At the r²SCAN level, CeCuNTe [#129] shows a ΔE(VB1–VB2) of 0.00 eV.
At the r²SCAN+U level, vanadium sesquioxide [#14] shows a hole effective mass along the a axis of 3.1 m₀ and a hole effective mass perpendicular to the ab plane of 9.2 m₀.
According to r²SCAN, V<sub>2</sub>RuRh [#38] has a ΔH<sub>f</sub> of -0.36 eV atom⁻¹.
At the r²SCAN+rVV10 level, C<sub>6</sub>H<sub>16</sub>Cu<sub>2</sub>F<sub>4</sub>N<sub>2</sub>O<sub>6</sub>P<sub>2</sub> [#14] shows a compression modulus of 31 GPa.
According to r²SCAN, Ru<sub>2</sub>PtAl<sub>3</sub> [#65] (remark: metallic, and in good metals electrons carry most of the heat) has a Wiedemann–Franz estimate of κ<sub>e</sub> at T = 300 K of 180 W m-1 K-1, a Pugh's ductility index (B/G) of 1.75, a longitudinal acoustic velocity of 6.29 km s⁻¹, a transverse speed of sound of 3.58 km s⁻¹, a mean sound speed of 3.98 km s⁻¹, a Debye temperature of 498 K and a minimum lattice contribution to the thermal conductivity of 1.3 W m-1 K-1.
According to r²SCAN, MgCo<sub>2</sub>Ge<sub>2</sub> [#139] has a volume per atom of 14.7 A^3/atom.
At the r²SCAN level, Sc<sub>3</sub>Zr<sub>3</sub>PdTe<sub>2</sub> [#189] shows an imaginary part of the dielectric constant due to interband transitions at 0.5 eV of 25, an imaginary part of the dielectric constant due to interband transitions at 0.75 eV of 30, an imaginary part of the dielectric constant due to interband transitions at 1 eV of 29, an imaginary part of the dielectric constant due to interband transitions at 1.25 eV of 30, an imaginary part of the dielectric constant due to interband transitions at 1.5 eV of 32 and an imaginary part of the dielectric constant due to interband transitions at 2 eV of 21.
At the r²SCAN level, Ag<sub>2</sub>MgF<sub>4</sub> [#139] shows a ΔE(VB1–VB2) of 0.03 eV.
According to r²SCAN+rVV10, C6H14Cl2N8Sn [P21/c] has a ΔE(VB1–VB2) of 0.00 eV.
At the r²SCAN shifted to the HSE06 gap + SOC level, KPb<sub>2</sub>LaSe<sub>4</sub> [#10] shows an index of refraction at 589 nm for light polarized 52° from the c-axis of 3.34, a refractive index n<sub>b</sub> at 589 nm of 3.46 and an index of refraction at 589 nm along a principal axis tilted 33° from a of 3.83.
According to r²SCAN+rVV10, C<sub>24</sub>H<sub>26</sub>N<sub>2</sub>O<sub>14</sub>Zn<sub>2</sub> [#2] has a m<sub>e</sub>*[010] of 11 m₀.
At the r²SCAN+rVV10 level, ordered AgGaTe<sub>1.5</sub>Se<sub>0.5</sub> [#5] shows a Pugh's ductility index (B/G) of 3.01, a longitudinal acoustic velocity of 3.54 km s⁻¹, a transverse speed of sound of 1.70 km s⁻¹, a mean sound speed of 1.91 km s⁻¹, a Debye temperature of 186 K and a minimum lattice contribution to the thermal conductivity of 0.41 W m-1 K-1.
According to r²SCAN+rVV10, La5SnBi4 [I4/m] has a 450 nm reflectance of 37 %, a 550 nm reflectance of 33 %, a 633 nm reflectance of 34 % and a 650 nm reflectance of 34 %.
At the r²SCAN level, YScHf2As4 [P2/m] shows a ⟨V<sub>Bader</sub>⟩(Y) of 14.8 Å³, a ⟨V<sub>Bader</sub>⟩(Sc) of 11.5 Å³, a ⟨V<sub>Bader</sub>⟩(Hf) of 14.3 Å³ and a ⟨V<sub>Bader</sub>⟩(As) of 28.2 Å³.
According to HSE, Rb<sub>2</sub>GeOSe<sub>2</sub> [#2] has a calculated E<sub>g</sub>^dir of 3.42 eV and a calculated band gap including spin-orbit coupling of 3.26 eV.
At the r²SCAN+rVV10 level, C<sub>8</sub>H<sub>8</sub>N<sub>4</sub>O<sub>2</sub>S [#9] shows a C<sub>44</sub> of 4.8 GPa, a C<sub>55</sub> of 4.3 GPa, a C<sub>66</sub> of 7.1 GPa, a C<sub>15</sub> of -3.1 GPa, a C<sub>25</sub> of -2.3 GPa and a C<sub>35</sub> of -3.6 GPa.